First-principles data

Crystal	Symmetry	Case	Functional	Remark	Conduction band minimum below the vacuum level [eV]	experiment
CuPt-ordered Ga2PAs	R3m	(11-20) surface, 3.9 Å film	GGA-PBE	-	3.73	-
ZrO2	P42/nmc	(100) surface, 5.4 Å film	GGA-PBE	-	2.23	ZrO2 (phase not stated): electron affinity = 2.4 eV
WC-type zirconium monotelluride	-	(11-20) surface plane, film thickness 7.6 Å	GGA-PBE	-	3.72	-
TaIrTe$_{4}$ (tantalum iridium telluride)	-	two-dimensional crystal	r²SCAN	-	4.50	-
GeSb2Te4	R3m	sheet, 1 layer	r²SCAN	doubtful	4.12	-
GaIn$_{2}$As$_{3}$	I-4m2, #119	(100) surface plane, film thickness 6.3 Å	GGA-PBEsol	-	4.66	-
layered alpha-lithium aluminate	-	(11-20) surface plane, film thickness 8.4 Å	r2SCAN+D4	-	1.92	-
rutile TiO2	P42/mnm	(001) surface, 5.9 Å film	HSE	-	3.54	TiO2 (rutile, P42/mnm): electron affinity = 3.9 eV (approximate)
SnSSe	C2/m, #12	two-dimensional crystal, 2-layer slab	HSE	-	5.12	-
Al$_{2}$Se$_{3}$ (aluminum selenide)	Cc, #9	(010) surface plane, film thickness 10.0 Å	GGA-PBEsol	-	4.15	-
layered perovskite TiLaKO$_{4}$	-	(100) surface plane, film thickness 3.8 Å	GGA-PBEsol	-	1.69	-
HfBaN$_{2}$	R3m, #160	(11-20) surface plane, film thickness 5.5 Å	HSE	-	2.27	-
ZnCd$_{2}$Te$_{3}$	Imm2, #44	(010) surface plane, film thickness 13.5 Å	HSE06@PBE	-	3.51	-
zinc-blende HgSe	F-43m	(110) surface, 4.3 Å film	r²SCAN	-	4.18	-
Al3BP4	Cm	(010) surface, 7.4 Å film	PBE+D3(BJ)	-	3.84	-
ordered In$_{0.5}$Ga$_{0.5}$Se$_{0.5}$Te$_{0.5}$	R3m, #160	two-dimensional crystal, thickness 1 layer	LDA	doubtful	4.82	-
ordered Sc$_{0.5}$Al$_{0.5}$N	R3m, #160	(11-20) surface plane, film thickness 6.6 Å	rSCAN	-	2.18	-
ordered Mg$_{0.5}$Cd$_{0.5}$Te	R3m, #160	(11-20) surface plane, film thickness 9.2 Å	r²SCAN	-	3.47	-
BN	Fmm2	sheet, 1 layer	r²SCAN	-	0.80	BN (cubic, F-43m): electron affinity = -0.3 eV
alpha-gallium oxide	R-3c, #167	(0001) surface plane, film thickness 4.5 Å	GGA-PBEsol	-	3.81	Ga2O3 (C2/m): electron affinity = 4 eV
hexagonal lanthanum oxide	P-3m1, #164	(0001) surface plane, film thickness 12.1 Å	GGA-PBE	-	1.36	La2O3 (P-3m1): electron affinity = 1.9 eV
BaNCSCl	P21/m	(010) surface, 11.4 Å film	GGA-PBE	-	1.65	-
ordered Cd$_{0.5}$Zn$_{0.5}$S$_{0.5}$Se$_{0.5}$	R3m, #160	(11-20) surface plane, film thickness 8.2 Å	GGA-PBE	-	4.15	-
Ga$_{2}$InAs$_{3}$	Imm2, #44	(010) surface plane, film thickness 6.2 Å	GGA-PBE	-	4.74	-
B$_{3}$N$_{2}$As	Imm2, #44	(100) surface plane, film thickness 7.1 Å	LDA	-	4.48	-
ordered Sn$_{0.5}$Ge$_{0.5}$O$_{2}$	Cmmm, #65	(100) surface plane, film thickness 9.7 Å	GGA-PBEsol	-	7.12	-
orthorhombic barium chloride	-	(001) surface plane, film thickness 9.4 Å	HSE06@PBE	-	1.28	-
zinc-blende gallium antimonide	F-43m, #216	(110) surface plane, film thickness 8.8 Å	LDA	-	4.13	electron affinity = 4.06 eV (single crystal, (110) face, photoelectric threshold minus gap)
ordered Sc$_{0.5}$In$_{0.5}$N	P4/mmm, #123	(110) surface plane, film thickness 9.1 Å	GGA-PBE	-	3.71	-
WSeS (tungsten sulfoselenide)	C2/m, #12	two-dimensional crystal, 2-layer slab	optB86b-vdW	-	3.95	-
AlCuCaSb$_{2}$	P3m1, #156	(11-20) surface plane, film thickness 8.8 Å	GGA-PBE	-	3.29	-
wolframite-type magnesium tungstate	-	(001) surface plane, film thickness 7.5 Å	GGA-PBEsol	-	4.00	-